formula; system; functional; remark; result
Re_2 on clean β-Si3N4(0001); most stable isomer not lying flat on the surface; r2SCAN+rVV10; the surface is metastable, as it has a lower form; "shortest intracluster Re–Re distance 2.16 Å; shortest bond length to surface N 2.14 Å; cluster net charge from Bader analysis 0.93 e; Σm_Hirshfeld over the cluster atoms (spin only) 2.4 μB; cluster/support interaction energy with the isolated cluster kept at its adsorbed geometry (positive for attraction) 7.23 eV"
a 6-atom Re cluster on Rh(111); lowest flat-lying form; DFT-PBEsol; -; "shortest intracluster Re–Re distance 2.51 Å; shortest bond length to surface Rh 2.47 Å; cluster net charge from Bader analysis 1.21 e; Σm_Hirshfeld over the cluster atoms (spin only) 0.0 μB; cluster/support interaction energy with the isolated cluster kept at its adsorbed geometry (positive for attraction) 21.71 eV"
a 5-atom Re cluster on Pt(111); lowest heaped or upright form; r2SCAN+rVV10; the program warned about an electronic state; "shortest intracluster Re–Re distance 2.42 Å; shortest bond length to surface Pt 2.56 Å; cluster net charge from Bader analysis 1.79 e; Σm_Hirshfeld over the cluster atoms (spin only) 0.0 μB; cluster/support interaction energy with the isolated cluster kept at its adsorbed geometry (positive for attraction) 15.65 eV"
Re6 cluster on Al(111); most stable isomer not lying flat on the surface; r2SCAN+rVV10; -; "shortest intracluster Re–Re distance 2.34 Å; shortest bond length to surface Al 2.47 Å; Σm_Hirshfeld over the cluster atoms (spin only) 1.2 μB; cluster/support interaction energy with the isolated cluster kept at its adsorbed geometry (positive for attraction) 12.99 eV"